First-principles data

Cd3 S1 Se1 Te1 in Cc, No. 9 was studied in Stillinger-Weber (force field), where its isotropic shear modulus μ (Hill approximation) equals 28.69 GPa, its VRH Young's modulus equals 72.52 GPa, its Poisson's ratio from the Hill-averaged bulk and shear moduli equals 0.264, its aggregate compressional wave velocity VP equals 4.008 km s⁻¹, its vt (polycrystal) equals 2.270 km s⁻¹ and its θD^el equals 245.7 K.
Within r²SCAN+SOC, the neutral V_La defect (8-fold site) in Ag1 La4 Mg3 in P4/mmm, No. 123 (supercell size: 32 atoms, reference: pure elements) (remark: doubtful: it includes the strain energy of another functional's geometry) is found to have a defect formation energy of 1.74 eV.
Within MACE-MPA-0 (machine-learned potential), a neutral S vacancy in LiCNS in Pnma (32-atom cell, from the pure elements) (remark: doubtful: it relaxed to a cell whose proportions differ from the given one's by over 8%) is found to have a defect formation energy of 1.31 eV.
Within DD-r²SCANH, the Sc_V defect in magnesium metavanadate in C2/m, No. 12 (1 of 6 replaced) (remark: doubtful: the run may have ended in a false, metastable or unconverged electronic or spin state) is found to have a total spin moment per cell of 2 μ_B and a largest atomic spin magnetic moment of 0.975 μ_B.